With r²SCAN, we obtain for the (010) surface of CuSe2 (Pnnm) (12.2 Å film) an electronic DOS in a window of about ±0.2 eV centered on the Fermi energy of 0.499 states/eV per atom.
With rev-vdW-DF2, we obtain for ordered SnS1.5Se0.5 (Cm, monoclinic) a calculated band-gap energy of 0.9 eV.
With r²SCAN, we obtain for the (10-10) CdZn2Hg3S3Se3 surface (P31m, trigonal) (12.4 Å film) a surface energy of 0.3 J/m^2.
With GGA-PBEsol, we obtain for ordered In0.6Ga0.4P0.6As0.4 (R3m, rhombohedral) a volume of 24 Å^3/atom.
With SCAN, we obtain for an Ag(Mg) center in hcp magnesium metal (P6_3/mmc, hexagonal) (1 in 36) (remark: doubtful: it includes the strain energy of another functional's geometry) an energy of substitution of -0.4 eV.
Calculations on ordered TiMo0.5W0.5Si4 (C222, orthorhombic) with GGA-PBE yield a ρ_calc of 5.969 g/cm^3, an avg. NN distance rNN of 2.519 Å, a unit cell dimension a of 8.295 Å, a b-axis length of 8.579 Å, a c lattice constant of 4.693 Å and an average bond length from W to its 10 closest atoms of 2.675 Å.
Calculations on the (001) C49-titanium disilicide surface (3.6 Å film) with PET-MAD-S 1.6 (machine-learned potential) yield a surface energy of 1.8 J/m^2.
With PBE+D3(BJ), we obtain for a neutral Cs vacancy in alpha-CsCl (Pm-3m) (32-atom cell, Cs-rich) (remark: doubtful: it includes the strain energy of another functional's geometry) an E_form of 4.9 eV.
With r2SCAN+D3(BJ), we obtain for the (0001) surface of MgCuO3 (R-3) (4.6 Å film) (remark: doubtful: it includes the strain energy of another functional's geometry) a surface energy of 1.4 J/m^2.
Calculations on the (0001) dhcp aluminum surface (P6_3/mmc, hexagonal) (4.7 Å film) with PW91 (remark: doubtful) yield an electronic DOS in a window of about ±0.2 eV centered on the Fermi energy of 0.608 states/eV per atom.
With GGA-PBEsol, we obtain for ordered In0.5Ga0.5AlS3 (R3, rhombohedral) an average ε∞ of 8.618 and a long-wavelength index of refraction (isotropic average) of 2.936.
Calculations on a neutral Zr(i) center in ordered Hf0.5Zr0.5NCl (R3m, rhombohedral) (24-atom cell) with PBE+D3(BJ) (remark: doubtful: the moment doesn't fit the electron count, so bands are partly filled on this k-mesh) yield a total spin magnetic moment of the cell of 2.495 Bohr magnetons and a largest atomic spin magnetic moment of 1.291 Bohr magnetons.
Calculations on the (010) In2Al2BP5 surface (Cm, monoclinic) (3.8 Å film) with GGA-PBE yield a conduction band minimum below the vacuum level of 3.8 eV.
Calculations on the (110) BiInBa2 surface (Amm2, orthorhombic) (5.4 Å film) with PET-OMAD-S (machine-learned potential) yield a surface energy of 0.4 J/m^2.
Calculations on the (0001) Al3Lu surface (P6_3/mmc, hexagonal) (9.2 Å film) with r²SCAN yield an electron work function of 4.0 eV.
With GGA-PBEsol, we obtain for MgHg4S5 (I-4m2) a volume of 25 Å^3/atom.
With vdW-DF-cx, we obtain for an As(Te) center (site 2 of 3) in ordered Sn0.75Ge0.25Te (Cm, monoclinic) (under +1.2% of biaxial strain in the (10-10) plane ({211} on the underlying cubic axes), 25% As) a calculated E_gap (HOMO-LUMO) of 0.000 eV.
Calculations on a neutral Cd vacancy (site 3 of 5) in Cd5HgS6 (Cm) (24-atom cell) with DFT-LDA yield a calculated widest band gap in the vicinity of the Fermi level of 0.972 eV and a calculated E_gap (HOMO-LUMO) of 0.000 eV.
Calculations on N substituting for O (next to 2 Ge and 1 Zr) in Zr2TiGeO8 (Pmmm) (1 in 24) with GGA-PBE yield a unit cell dimension a of 3.111 Å, a b-axis length of 6.672 Å, a c lattice constant of 6.805 Å, an average distance from the dopant site to its 3 nearest neighbors of 2.088 Å and a per-atom volume change ΔV/V0 of 0.754 %.
With GGA-PBE, we obtain for a neutral Pb(Ga) center in Pb3Ga (P6_3/mmc, hexagonal) (24-atom cell) an average outward relaxation of the first-neighbor shell around the defect of 0.055 Å and a maximum change in position of a host atom of 0.063 Å.
With r2SCAN+rVV10, we obtain for the (110) Ga2CaC2 surface (P2/m, monoclinic) (10.2 Å film) (remark: doubtful: it includes the strain energy of another functional's geometry) a surface energy of 0.3 J/m^2.
With HSE06@PBE, we obtain for a sheet of BN (P-6m2) (2 layers) (remark: doubtful) a conduction band minimum below the vacuum level of 1.0 eV. In the lab, BN (cubic, F-43m) shows an electron affinity of -0.3 eV.
With GGA-PBEsol, we obtain for Lu3YO6 (Cm, monoclinic) an electron band mass of 0.42 m0.
With PBE+rVV10L, we obtain for a neutral N vacancy in rock-salt TiN (Fm-3m) (32-atom cell) (remark: doubtful: the k-mesh, or the interpolation on it, may be too coarse) an electronic DOS in a window of about ±0.4 eV centered on the Fermi energy of 0.413 states/eV per atom.
With GGA-PBE, we obtain for the (100) yttrium nickel borocarbide surface (I4/mmm, tetragonal) (3.5 Å film) an electron work function of 4.3 eV.
Calculations on the (0001) D019 Co3Nb surface (8.3 Å film) with GGA-PBEsol (remark: doubtful: it includes the strain energy of another functional's geometry) yield a surface energy of 3.0 J/m^2.
With rSCAN, we obtain for the (110) aluminum antimonide surface (F-43m, cubic) (19.8 Å film) a conduction band minimum below the vacuum level of 4.2 eV. As measured, it has an electron affinity of 3.65 eV (single crystal, (110) face, photoelectric threshold minus gap).
Calculations on a neutral Si vacancy in ZnSiN2 (P3m1) (36-atom cell) with GGA-PBE yield a maximum change in position of a host atom of 0.743 Å.
With GGA-PBE, we obtain for ordered In0.375Ga0.375Al0.25N (Cm, monoclinic) a ΔHf of -0.4 eV per atom.
With GGA-PBE, we obtain for the (11-20) SnBeAs2 surface (R3m, rhombohedral) (8.0 Å film) an E_vac − E_VBM of 4.9 eV.
With r²SCAN, we obtain for Al3Pb2SrGe3H3 (R3, rhombohedral) a ΔHf of -0.1 eV per atom.
Calculations on the (11-20) surface of HfZrC2 (R-3m) (5.0 Å film) with GGA-PBE yield an avg. NN distance rNN of 2.275 Å, a height difference between the highest and lowest nuclei in the film of 3.198 Å and a minimum distance between any two atoms of 2.245 Å.